Q: What does r2SCAN ΔSCF on r2SCAN+rVV10 geometries give for a surface Mo atom (bonded to 10 Mo, and to Ru of the adsorbate; 0.1 Å above the adsorbate-free surface's top heavy atom) beside intact adsorbed (2,4-dimethylpentadienyl)(ethylcyclopentadienyl)ruthenium on clean (110) surface of molybdenum (0.89 nm⁻² coverage) (remark: its lab check passed, but had no case like this; partly dissociated, with a bond stretched by over 18%)?
A: The core-level Mo 3d5/2 binding energy (from the Fermi level, calibrated to one measured line) is 227.73 eV, the core-level Mo 3d5/2 binding-energy shift (relative to the substrate's own line) is -0.16 eV, the initial-state part of the Mo 3d5/2 shift (relative to the substrate's own line) is -0.04 eV and the final-state (screening) part of the Mo 3d5/2 shift (relative to the substrate's own line) is -0.12 eV.